DFT results

TiNbN2 in P-6m2 by MACE-MPA-0 (machine-learned potential) => heat of formation -1.28 eV atom⁻¹
C1 Ti1 Zr1 in R3m by SevenNet-l3i5 (machine-learned potential) => heat of formation -0.66 eV atom⁻¹